According to DFT (r2SCAN), Y2InO [R-3m] has a 300 K lattice-scattering resistivity in the basal plane of 28.10 μΩ cm, a phonon-limited resistivity along the c axis at 300 K of 72.40 μΩ cm, an electron-phonon coupling strength λ of 0.468 and an average distance an electron travels between collisions at 300 K of 6.346 nm.
According to hybrid DFT (HSE06), tetragonal Cd$_2$PdY$_3$ [P4/mmm] has a lowest zone-centre optic mode frequency (negative when imaginary) of 62.09 cm⁻¹.
At the DFT (LDA) level, tetragonal Ta$_2$Ge [I4/mcm] shows a mean atomic volume of 16.2 Å^3/atom.
At the PBEsol0 level, rhombohedral Zn$_2$CdMg$_2$Te$_5$ [R3m] shows a calculated band-gap energy of 2.76 eV.